We ran DD-PBE0 on HSE06 geometries on iron replacing indium (FeIn) in c-In$_{2}$O$_{3}$ (charge 0, spin 5/2, on the In site with 6 O at a mean 2.19 Å, about C2 symmetry, nucleus: In with 6 O at 2.13 to 2.24 Å, 3.82 Å from the atom with the most spin, mean of 2 alike) and found that its ¹¹⁵In nuclear quadrupole coupling constant is 145 MHz and its spin-up minus spin-down electron count in the atom's Voronoi cell is 0.002 electrons.
We ran r2SCAN+rVV10 on Hf$_{0.5}$Zr$_{0.5}$O$_{2}$ (polar orthorhombic Pca2₁) doped with Ga on 6.25% of the cation sublattice and charge-balanced by vacancies on 1.56% of O sites (stress-free, one quasi-random Hf15Zr15Ga2O63 cell, uniform polarization reversal through the tetragonal structure) (remark: not checked against measurements; the tetragonal structure is distorted) and found that its switching barrier E$_{b}$ is 45.4 meV per formula unit, its E$_{reversed}$ − E$_{initial}$ (dopants fixed in place) is 35.3 meV per formula unit and its c-axis spontaneous polarization, half the polarization change on switching is 44.7 μC cm⁻².
We ran DD-RSH-CAM on niobium replacing molybdenum (NbMo) in rhombohedral MoS$_{2}$ (remark: this method missed its lab check) and found that its most positive stable charge state is 0.00 e and its minimum stable charge state is -1 e.
When zinc at an interstitial site (Zn$_{\mathrm{i}}$) in diamond cubic Si [Fd$\bar{3}$m, No. 227] (charge +1, 1 unpaired electron, no free-carrier scattering) is calculated with r2SCAN + T-matrix and Boltzmann transport (remark: this method missed its lab check on dopants that give free carriers; leaves out scattering by the defect's spin or reorientation), the defect density threshold for 10% suppression of κ$_{ph}$ at T = 300 K is 3.7e+18 per cm³ and the defect density threshold for 50% suppression of κ$_{ph}$ at T = 300 K is 8.3e+19 per cm³.